HSE06 predicts that RaSr₂(PO₄)₂ [R3̄m] has a calculated smallest valence-to-conduction band separation at the same k-point of 7.31 eV, a calculated band gap including spin-orbit coupling of 6.96 eV and a calculated minimum direct band gap with spin-orbit coupling of 7.31 eV.